First-principles data

| formula | space group | case | functional | remark | result |
|---|---|---|---|---|---|
| tetragonal perovskite BaTiO3 | - | C(i) defect | r²SCAN | the perfect host is probably unstable at 0 K; the spin is unsure; a lower state may be missing | number of unpaired electrons in the +4 charge state 0.0; number of unpaired electrons in the +2 charge state 0.0; number of unpaired electrons in the 0 charge state 0.0; number of unpaired electrons in the -1 charge state 1; number of unpaired electrons in the -2 charge state 0.0; m_loc(C), q = -1, PAW-sphere projection 0.27 μB |
| HfO2 | Pca21 | Re on Hf's site | r²SCAN | the spin is unsure | number of unpaired electrons in the +3 charge state 0.0; number of unpaired electrons in the +2 charge state 1; number of unpaired electrons in the +1 charge state 2; number of unpaired electrons in the 0 charge state 3; number of unpaired electrons in the -1 charge state 2; number of unpaired electrons in the -2 charge state 1 |
| alpha-As2Te3 | #12 | S(Te) defect, 4i site, CN = 3 (As), mean d = 2.82 Å | r2SCAN+rVV10 | a lower state may be missing | number of unpaired electrons in the -1 charge state 1 |
| monoclinic ZrO2 | - | W(i) defect | r²SCAN | the spin is unsure; a lower state may be missing | number of unpaired electrons in the 0 charge state 0.0; m_loc(W), q = +5, PAW-sphere projection 0.62 μB; m_loc(W), q = +3, PAW-sphere projection 0.64 μB; m_loc(W), q = +1, PAW-sphere projection 0.74 μB |
| ordered PbZr0.5Ti0.5O3 | #160 | Na(i) defect | r²SCAN | a lower state may be missing | number of unpaired electrons in the +1 charge state 0.0; number of unpaired electrons in the 0 charge state 1 |
| YAl3N4 | #8 | Ti(Y) defect, ordered alloy | r²SCAN | - | number of unpaired electrons in the +1 charge state 0.0; number of unpaired electrons in the 0 charge state 1 |
| ordered Ge0.25Si0.75 | #115 | substitutional vanadium on the Si site, ordered alloy, Wyckoff 2g, site coordination 2 Si + 2 Ge, d_avg = 2.38 Å | r²SCAN | - | number of unpaired electrons in the 0 charge state 1; number of unpaired electrons in the -1 charge state 2; m_loc(V), q = 0, PAW-sphere projection 1.25 μB; m_loc(V), q = -1, PAW-sphere projection 1.91 μB |
| AlAs | - | Bi at the Al position | r²SCAN | - | number of unpaired electrons in the +2 charge state 0.0; number of unpaired electrons in the +1 charge state 1; number of unpaired electrons in the 0 charge state 0.0; m_loc(Bi), q = +1, PAW-sphere projection 0.01 μB |
| β-Si3N4 | - | Se(N) defect, Wyckoff 2c, CN = 3 (Si), d_avg = 1.73 Å | r²SCAN | - | number of unpaired electrons in the +2 charge state 1; number of unpaired electrons in the +1 charge state 0.0; number of unpaired electrons in the -1 charge state 0.0; m_loc(Se), q = +2, PAW-sphere projection 0.37 μB |
| ordered Hf0.5Zr0.5O2 | #2 | Zn(Zr) defect, ordered alloy | r²SCAN | - | number of unpaired electrons in the 0 charge state 0.0; number of unpaired electrons in the -1 charge state 1; number of unpaired electrons in the -2 charge state 0.0 |
| 4H-SiC | P63mc | Ca on Si's site, on the 2a site with 4 C neighbours at a mean 1.88 Å | r²SCAN | the spin is unsure | number of unpaired electrons in the +1 charge state 3; number of unpaired electrons in the 0 charge state 2; number of unpaired electrons in the -1 charge state 1; number of unpaired electrons in the -2 charge state 0.0; m_loc(Ca), q = +1, PAW-sphere projection 0.21 μB; m_loc(Ca), q = 0, PAW-sphere projection 0.13 μB |
| hexagonal BN | - | Ru(i) defect | r2SCAN+rVV10 | the spin is unsure; a lower state may be missing | number of unpaired electrons in the +2 charge state 0.0; number of unpaired electrons in the +1 charge state 1; number of unpaired electrons in the 0 charge state 2; number of unpaired electrons in the -1 charge state 1; number of unpaired electrons in the -2 charge state 0.0; m_loc(Ru), q = +1, PAW-sphere projection 0.83 μB |